Compound; Space group; System; Method; Remark; ¹⁴N isotropic hyperfine coupling constant [MHz]; Axial part b of the ¹⁴N hyperfine interaction (A∥ = a_iso + 2b) [MHz]
wurtzite gallium nitride; P6_3mc; Ge_Ga–Cd_Ga center, charge +1, spin 1/2, about C1 symmetry, nucleus: N with 3 Ga at 1.90 to 1.93 Å and 1 Cd at 2.13 Å, 3.54 Å from the atom with the most spin; r²SCAN on HSE06 geometries; in a test radical the isotropic part was over 25% off the all-electron value; 3.88; 3.70